DFT results

PBEsol+DMFT run on Cr3Mo2Ta3N4 in P4mm, tetragonal, neutral Mo vacancy (V_Mo) (site 1 of 2), simulation box of 48 atoms finished: largest lasting moment of a d shell in the paramagnet = 2.214 μB, largest instantaneous moment of a d shell = 2.759 μB
PBEsol+DMFT run on VRu2Si in P4/mmm finished: largest lasting moment of a d shell in the paramagnet = 0.526 μB, largest instantaneous moment of a d shell = 1.864 μB
PBEsol+DMFT run on SnNb2MoS8 in P3m1, neutral S vacancy (site 7 of 8), 36-atom cell finished: largest lasting moment of a d shell in the paramagnet = 0.461 μB, largest instantaneous moment of a d shell = 1.820 μB
PBEsol+DMFT run on (0001) Ir3Cr surface in P63/mmc, hexagonal, t_film = 8.5 Å finished: largest lasting moment of a d shell in the paramagnet = 1.874 μB, largest instantaneous moment of a d shell = 2.801 μB, mass enhancement of the quasiparticles = 1.837
PBEsol+DMFT run on TaMnPt2 in P4/mmm, Hf substituting for Ta, 1 in 8 finished: largest lasting moment of a d shell in the paramagnet = 2.289 μB, largest instantaneous moment of a d shell = 2.847 μB
PBEsol+DMFT run on Al6TiSc in P4/mmm, tetragonal, neutral Sc-on-Al antisite defect (Sc_Al) (next to 8 Al and 4 Ti), simulation box of 32 atoms finished: largest lasting moment of a d shell in the paramagnet = 0.152 μB, largest instantaneous moment of a d shell = 1.655 μB
PBEsol+DMFT run on WVO4 in P-421m finished: largest lasting moment of a d shell in the paramagnet = 0.497 μB, largest instantaneous moment of a d shell = 1.648 μB
PBEsol+DMFT run on InCo2Ta in Fm-3m, cubic, Sn substituting for In (Sn_In), x_Sn = 12.5% finished: largest lasting moment of a d shell in the paramagnet = 0.578 μB, largest instantaneous moment of a d shell = 1.484 μB